DFT results

Sr2AlNbO6 (Fm-3m), Na substituting for Nb, 1 in 4 / PBEsol+SOC (remark: doubtful: the moment doesn't fit the electron count, so bands are partly filled on this k-mesh) / net spin moment of the cell: 3.07 μB / largest spin moment on one atom: 0.268 μB / largest orbital moment on one atom, in size: 0.006 μB
Ba6Ni5O15 (R32), Co substituting for Ni (site 2 of 3), 1 in 5 / TASK / net spin moment of the cell: 2.998 μB / largest spin moment on one atom: 1.751 μB
wolframite-type InNbO$_{4}$, platinum incorporated on the indium sublattice, sublattice concentration 1/8 / LDA / net spin moment of the cell: 0.999 μB / largest spin moment on one atom: 0.506 μB
UPt$_{2}$Si$_{2}$ (Fmmm), lutetium incorporated on the uranium sublattice, sublattice concentration 1/6 / PBEsol+D3(BJ)-ATM (remark: doubtful: the moment doesn't fit the electron count, so bands are partly filled on this k-mesh) / net spin moment of the cell: 2.703 μB / largest spin moment on one atom: 1.970 μB
ordered MgIn$_{1.5}$Ga$_{0.5}$O$_{4}$ (R$\bar{3}$m), lead incorporated on the indium sublattice, sublattice concentration 1/12 / LDA (remark: doubtful) / net spin moment of the cell: 0.481 μB / largest spin moment on one atom: 0.105 μB
InGaAl4As6 (P3m1), neutral Al vacancy (site 4 of 4), 48-atom cell / r2SCAN (remark: doubtful: the moment doesn't fit the electron count, so bands are partly filled on this k-mesh) / net spin moment of the cell: 1.216 μB / largest spin moment on one atom: 0.361 μB
Rb$_{3}$SbF$_{6}$ (R3), hafnium incorporated on the antimony sublattice, sublattice concentration 1/4 / PBEsol (remark: doubtful: the moment doesn't fit the electron count, so bands are partly filled on this k-mesh) / net spin moment of the cell: 0.750 μB / largest spin moment on one atom: 0.026 μB
ilmenite NiTiO$_{3}$, aluminum incorporated on the titanium sublattice, sublattice concentration 1/8 / TM (remark: not the ground state) / net spin moment of the cell: 15 μB / largest spin moment on one atom: 1.569 μB
PtNi3O6 (R3), neutral Ni vacancy (site 3 of 3), 40-atom cell / PBEsol / net spin moment of the cell: 0.000 μB / largest spin moment on one atom: 1.193 μB
Fr2AgInCl6 (Fm-3m), neutral missing chlorine atom, 40-atom supercell / LDA (remark: doubtful) / net spin moment of the cell: 0.493 μB / largest spin moment on one atom: 0.144 μB
Cu$_{2}$HgSiSe$_{4}$ (Pmn2$_{1}$), iron incorporated on the copper sublattice, sublattice concentration 1/8 / PBEsol / net spin moment of the cell: 3.074 μB / largest spin moment on one atom: 2.644 μB
AuAsS$_{4}$ (P$\bar{1}$), germanium incorporated on the arsenic sublattice, 16.7% Ge doping / LDA (remark: doubtful) / net spin moment of the cell: 0.204 μB / largest spin moment on one atom: 0.032 μB
CN (Pnnm), beryllium incorporated on the nitrogen sublattice, sublattice concentration 1/16 / r2SCAN+D3(BJ) / net spin moment of the cell: 1 μB / largest spin moment on one atom: 0.239 μB
Cd$_{2}$HgS$_{3}$ (P6$_{3}$mc), neutral cadmium vacancy (site 2 of 2), supercell of 36 atoms / r2SCAN (remark: doubtful: the moment doesn't fit the electron count, so bands are partly filled on this k-mesh) / net spin moment of the cell: 1.115 μB / largest spin moment on one atom: 0.191 μB
NaBaGaF$_{6}$ (P312), cadmium incorporated on the sodium sublattice, sublattice concentration 1/6 / PBEsol / net spin moment of the cell: 1 μB / largest spin moment on one atom: 0.260 μB
In5AlN5As (P3m1), Ge substituting for Al, 1 in 4 / HSE12 (remark: doubtful) / net spin moment of the cell: 1 μB
CaGeO$_{3}$ (R$\bar{3}$), neutral calcium vacancy, supercell of 40 atoms / r2SCAN / net spin moment of the cell: 2 μB / largest spin moment on one atom: 0.339 μB
D03 Fe$_{3}$Ge / HSE06 (remark: doubtful) / net spin moment of the cell: 33.27 μB
Fe$_{5}$Al$_{8}$ (I$\bar{4}$3m), gold incorporated on the aluminum sublattice (12-fold site), sublattice concentration 1/16 / WC (remark: doubtful) / net spin moment of the cell: 15.14 μB
CoC6N6H3 (P-31m), neutral N interstitial, 32-atom cell / r2SCAN / net spin moment of the cell: 3 μB
orthorhombic SrZrO$_{3}$ (Pnma), silver incorporated on the strontium sublattice, sublattice concentration 1/8 / r2SCAN+D3(BJ)-ATM / net spin moment of the cell: 1 μB / largest spin moment on one atom: 0.342 μB
scheelite-type CaMoO$_{4}$ (I4$_{1}$/a), titanium incorporated on the calcium sublattice, sublattice concentration 1/4 / optPBE-vdW / net spin moment of the cell: 2 μB / largest spin moment on one atom: 1.094 μB
CdFe2O4 (I41/amd), neutral F interstitial, 28-atom cell / PBEsol (remark: doubtful: the cells may be in different spin or electronic states, so their differences needn't come from the stated change) / net spin moment of the cell: 0.497 μB
Na$_{2}$SO$_{3}$ (P$\bar{3}$), neutral sodium-on-sulfur antisite defect, supercell of 36 atoms / r2SCAN / net spin moment of the cell: 3 μB / largest spin moment on one atom: 0.964 μB
Cs$_{2}$BaThS$_{4}$ (P2/m), arsenic incorporated on the sulfur sublattice (next to 1 Th), 6.25% As doping / r2SCAN / net spin moment of the cell: 1 μB / largest spin moment on one atom: 0.596 μB
HZn$_{2}$BO$_{4}$ (P2$_{1}$), silicon incorporated on the boron sublattice, 25% Si doping / PBEsol / net spin moment of the cell: 1 μB / largest spin moment on one atom: 0.107 μB
MgC2 (P42/mnm), Ti substituting for Mg, 1 in 16 / mBEEF / net spin moment of the cell: 2 μB / largest spin moment on one atom: 1.357 μB
ordered WSSe$_{0.5}$Te$_{0.5}$ (P3m1), iodine incorporated on the tellurium sublattice (site 2 of 2), sublattice concentration 1/6 / r2SCAN+rVV10 (remark: doubtful) / net spin moment of the cell: 0.000 μB / largest spin moment on one atom: 0.022 μB
ZnN6 (C2), Si substituting for N (site 6 of 8), 1 in 48 / N12 / net spin moment of the cell: 1.002 μB / largest spin moment on one atom: 0.373 μB
TiS$_{2}$ (I4$_{1}$/amd), strontium incorporated on the titanium sublattice, sublattice concentration 1/8 / AM05 (remark: doubtful) / net spin moment of the cell: 0.002 μB
β-InSe (P6$_{3}$/mmc), molybdenum incorporated on the selenium sublattice, sublattice concentration 1/16 / LDA / net spin moment of the cell: 0.000 μB / largest spin moment on one atom: 0.000 μB
FeGe$_{2}$ (I4/mcm), gold incorporated on the germanium sublattice, sublattice concentration 1/16 / r2SCAN (remark: doubtful) / net spin moment of the cell: 14.44 μB